Calculated properties

Formula	Space group	System	Theory	Remark	Isotropic ²⁹Si hyperfine coupling a [MHz]	Axial ²⁹Si hyperfine coupling b (A∥ = a + 2b) [MHz]
silicon	-	$\mathrm{Bi_{Si}}$-$\mathrm{Pt_{Si}}$ associate, charge 0, spin 1/2, about Cs symmetry, nucleus: Si with 3 Si at 2.34 Å and 1 Bi at 2.63 Å, 4.43 Å from the atom with the most spin	HSE06	the ground state is unsure; the isotropic part lacks core polarization	-15.9	-7.34
4H-silicon carbide	-	$\mathrm{C_{Si}}$-$\mathrm{S_{C}}$ associate, 4H polytype, charge +1, spin 1/2, on the hexagonal site of C and the quasi-cubic site of Si, about Cs symmetry, nucleus: Si with 4 C at 1.87 to 1.90 Å, 2.63 Å from the atom with the most spin	DD-PBE0 on HSE06 geometries	the isotropic part lacks core polarization	-33.7	-2.05
beta-Si3N4	P63/m	O on N's site next to Si on N's site, charge -1, spin 1/2, on the N site with 3 Si at a mean 1.74 Å and the N site with 3 Si at a mean 1.74 Å, about C1 symmetry, nucleus: Si with 3 N at 1.75 to 1.76 Å and 1 Si at 2.19 Å, 2.86 Å from the atom with the most spin	DD-PBE0 on HSE06 geometries	the isotropic part lacks core polarization	-35.1	-2.81
hafnium silicate	I4$_{1}$/amd	$\mathrm{Mn_{Hf}}$, charge +2, spin 5/2, about Cs symmetry, nucleus: Si with 4 O at 1.60 to 1.64 Å, 3.51 Å from the atom with the most spin	PBEsol on HSE06 geometries	the isotropic part lacks core polarization	7.27	0.31